DFT results

amorphous HfO2 with 6.7 OH per nm², I atom (bonded to Si, and to Hf of the surface; accepting an H bond from O) of intact adsorbed SiI4, coverage 0.84 per nm² | r²SCAN ΔSCF on r²SCAN+rVV10 geometries (remark: not checked against measurements; one small patch, and a learned potential made the glass; at best metastable, as a reacted form is lower) | I 3d5/2 core-level shift (CLS) from the line of I bound to Si in gas-phase SiI4 -3.18 eV | initial-state term of ΔEB(I 3d5/2) relative to I attached to Si in SiI4 gas -2.00 eV | core-hole screening part of the I 3d5/2 CLS relative to I bonded to Si in an isolated SiI4 molecule -1.18 eV